* InGaZnO4 (amorphous), O atom (of a hydroxyl; neighbours Ga at 1.88 Å (which has 4 O), Zn at 2.06 Å (5 O); H at 0.992 Å; 0.99 Å from the defect) at interstitial H (charge +1; as a hydroxyl; nearest metals Zn at 2.3 Å, Ga at 2.4 Å, Zn at 2.8 Å, In at 3.0 Å and Ga at 3.1 Å), broadening width 1 eV, energies corrected to reproduce the experimental peak in ZnO: r2SCAN with a full core hole (remark: not checked against measurements; a learned potential made the glass; the structure isn't a minimum in HSE06; includes a lasting rearrangement of the glass) O K-edge absorption cross section at the 1st of 3 peaks 0.95 Mb, maximum cross-section σ_max of O K-edge absorption peak 2 of 3 1.43 Mb, maximum cross-section of the 3rd of 3 peaks in the O K-edge absorption spectrum 1.17 Mb